At the HSE level, Sr3Sc2Cu2O5S2 (space group I4/mmm) (fixed Sr3Sc2Cu2O5Se2 cell) shows a nearest-neighbor distance averaged over all atoms of 2.297 Å and a ⟨d⟩ from the S site to its 4 NNs of 2.472 Å. According to GGA-PBEsol, In3AlP4 (space group R3m) (+0.75% shear, axes [11-20] and [0001]) has a nearest-neighbor distance averaged over all atoms of 2.471 Å, a shortest center-to-vertex distance in the P coordination polyhedron of 2.358 Å and a largest P–ligand distance in the first coordination shell of 2.556 Å. At the r²SCAN level, MgZr2Rh (space group P4mm) (ε = +1.5% along [110], all other strain components zero) shows a nearest-neighbor distance averaged over all atoms of 2.848 Å, a shortest center-to-vertex distance in the Zr coordination polyhedron of 2.742 Å and a largest Zr–ligand distance in the first coordination shell of 3.845 Å. At the r²SCAN level, B2 CoHf (space group Pm-3m) (remark: not the ground state; doubtful) shows a nearest-neighbor distance averaged over all atoms of 2.746 Å. At the r²SCAN level, BaHfAs2O8 (space group C2/m) (remark: doubtful: two programs disagree under PBEsol) shows a nearest-neighbor distance averaged over all atoms of 1.800 Å. At the r²SCAN level, ScGaN2 (space group R-3m) (ε = +2.4% along [11-20], all other strain components zero) shows a nearest-neighbor distance averaged over all atoms of 2.167 Å, a shortest center-to-vertex distance in the Ga coordination polyhedron of 2.147 Å and a largest Ga–ligand distance in the first coordination shell of 2.189 Å. At the r²SCAN level, NbRhPtPd (space group I-4m2) (fixed NbRhPtCu cell) shows a nearest-neighbor distance averaged over all atoms of 2.714 Å and a ⟨d⟩ from the Pd site to its 12 NNs of 2.737 Å. At the r²SCAN level, Hf2Si (space group I4/mcm) (+2% uniaxial strain along [110], other dimensions held) shows a nearest-neighbor distance averaged over all atoms of 2.738 Å, a shortest center-to-vertex distance in the Si coordination polyhedron of 2.584 Å and a largest Si–ligand distance in the first coordination shell of 2.828 Å. At the r²SCAN level, TiRhAl2 (space group P4/mmm) (fixed TiAgAl2 cell) shows a nearest-neighbor distance averaged over all atoms of 2.688 Å and a ⟨d⟩ from the Rh site to its 12 NNs of 2.710 Å. According to r²SCAN, silver dicyanamide (space group Pnma) (ε = -3% along [001], all other strain components zero) has a nearest-neighbor distance averaged over all atoms of 1.339 Å, a shortest center-to-vertex distance in the C coordination polyhedron of 1.167 Å and a largest C–ligand distance in the first coordination shell of 1.288 Å. According to r²SCAN, HgAl4As4S (space group R3m) (on the lattice of HgGa4As4S) has a nearest-neighbor distance averaged over all atoms of 2.425 Å and a ⟨d⟩ from the Al site to its 4 NNs of 2.447 Å. At the r²SCAN level, VAu4 (space group I4/mmm) (+3% biaxial strain parallel to (001), zero out-of-plane strain) shows a nearest-neighbor distance averaged over all atoms of 2.840 Å, a shortest center-to-vertex distance in the Au coordination polyhedron of 2.774 Å and a largest Au–ligand distance in the first coordination shell of 3.023 Å. According to r²SCAN, Ta3Zr5 (space group P4/mmm) (on the lattice of Ta3Nb5) has a nearest-neighbor distance averaged over all atoms of 2.838 Å and a ⟨d⟩ from the Zr site to its 8 NNs of 2.877 Å. At the r2SCAN+D3(BJ) level, MgBi2Te4 (space group R-3m) (+1.2% shear, axes [0001] and [1-100]) shows a nearest-neighbor distance averaged over all atoms of 3.001 Å, a shortest center-to-vertex distance in the Bi coordination polyhedron of 3.031 Å and a largest Bi–ligand distance in the first coordination shell of 3.277 Å. According to rVV10, AlSbSe3 (space group C2/m) (fixed AlAsSe3 cell) has a nearest-neighbor distance averaged over all atoms of 2.524 Å and a ⟨d⟩ from the Sb site to its 3 NNs of 2.639 Å. According to r²SCAN, LaScPS (space group R3m) (on the lattice of LaYPS) has a nearest-neighbor distance averaged over all atoms of 2.824 Å and a ⟨d⟩ from the Sc site to its 6 NNs of 2.789 Å. According to HSE, CrSbF6 (space group R-3) (+3% shear, axes [1-100] and [0001]) has a nearest-neighbor distance averaged over all atoms of 1.947 Å, a shortest center-to-vertex distance in the Sb coordination polyhedron of 2.184 Å and a largest Sb–ligand distance in the first coordination shell of 2.205 Å. At the r²SCAN level, δ-tungsten mononitride (space group P-6m2) (+2% biaxial strain parallel to (10-10), zero out-of-plane strain) shows a nearest-neighbor distance averaged over all atoms of 2.213 Å, a shortest center-to-vertex distance in the W coordination polyhedron of 2.213 Å and a largest W–ligand distance in the first coordination shell of 2.228 Å. At the r²SCAN level, tungsten diphosphide (space group Cmc21) (+4.5% shear, axes [010] and [100]) shows a nearest-neighbor distance averaged over all atoms of 2.256 Å, a shortest center-to-vertex distance in the W coordination polyhedron of 2.452 Å and a largest W–ligand distance in the first coordination shell of 2.522 Å. At the r²SCAN level, LuAg2In (space group Fm-3m) (fixed ScAg2In cell) shows a nearest-neighbor distance averaged over all atoms of 2.918 Å and a ⟨d⟩ from the Lu site to its 8 NNs of 2.918 Å. At the HSE level, K2TlVSe4 (space group I-42m) (ε = +2% along [001], all other strain components zero) shows a nearest-neighbor distance averaged over all atoms of 2.646 Å, a shortest center-to-vertex distance in the K coordination polyhedron of 3.312 Å and a largest K–ligand distance in the first coordination shell of 3.312 Å. At the r²SCAN level, Mg2NbO3 (space group Immm) (on the lattice of Mg2VO3) shows a nearest-neighbor distance averaged over all atoms of 2.037 Å and a ⟨d⟩ from the Nb site to its 6 NNs of 2.207 Å. According to r²SCAN, Al2NP (space group P3m1) (+1.6% biaxial strain parallel to (11-20), zero out-of-plane strain) has a nearest-neighbor distance averaged over all atoms of 2.039 Å, a shortest center-to-vertex distance in the P coordination polyhedron of 2.262 Å and a largest P–ligand distance in the first coordination shell of 2.390 Å. According to GGA-PBEsol, Er3As2S (space group P-3m1) (on the lattice of Sc3As2S) has a nearest-neighbor distance averaged over all atoms of 2.653 Å and a ⟨d⟩ from the Er site to its 6 NNs of 2.664 Å. At the r²SCAN level, LaTiN2 (space group P4/mmm) (on the lattice of LaMoN2) shows a nearest-neighbor distance averaged over all atoms of 2.186 Å and a ⟨d⟩ from the Ti site to its 4 NNs of 2.021 Å. At the r²SCAN level, Ba2ScTiO6 (space group Fm-3m) (fixed Ba2ScSnO6 cell) shows a nearest-neighbor distance averaged over all atoms of 2.206 Å and a ⟨d⟩ from the Ti site to its 6 NNs of 2.003 Å. According to r²SCAN, Ga3Al4P3As4 (space group R3m) (fixed In3Al4P3As4 cell) has a nearest-neighbor distance averaged over all atoms of 2.480 Å and a ⟨d⟩ from the Ga site to its 4 NNs of 2.499 Å. At the r²SCAN level, BaSr2Mg (space group P4mm) (fixed BaSr2Zn cell) shows a nearest-neighbor distance averaged over all atoms of 3.697 Å and a ⟨d⟩ from the Mg site to its 8 NNs of 3.586 Å. According to r²SCAN, In4AsBi3 (space group P-43m) (fixed Ga4AsBi3 cell) has a nearest-neighbor distance averaged over all atoms of 2.607 Å and a ⟨d⟩ from the In site to its 4 NNs of 2.679 Å. At the HSE level, BaCd3Se4 (space group P63/mmc) (on the lattice of BaCa3Se4) shows a nearest-neighbor distance averaged over all atoms of 3.011 Å and a ⟨d⟩ from the Cd site to its 6 NNs of 2.977 Å. At the r²SCAN level, LiTlS (space group P3m1) (+2.25% shear, axes [0001] and [1-100]) shows a nearest-neighbor distance averaged over all atoms of 2.569 Å, a shortest center-to-vertex distance in the Li coordination polyhedron of 2.389 Å and a largest Li–ligand distance in the first coordination shell of 2.390 Å. At the r²SCAN level, m-hafnium oxide (+3% shear, axes [100] and [010]) shows a nearest-neighbor distance averaged over all atoms of 2.070 Å, a shortest center-to-vertex distance in the O coordination polyhedron of 2.019 Å and a largest O–ligand distance in the first coordination shell of 2.280 Å.